First-principles data

TiSiO4 [Cmmm, #65]; N12; harmonic average of the effective mass of holes over crystal directions 1.952 mₑ; Voigt–Reuss–Hill shear modulus 155.8 GPa; VRH-averaged elastic modulus E 391.0 GPa; isotropic Poisson ratio (VRH) 0.255; longitudinal wave velocity of the polycrystalline aggregate 10.45 km/s
InGaScP3 [P63mc, #186]; DFT-r2SCAN; harmonic average of the effective mass of holes over crystal directions 0.377 mₑ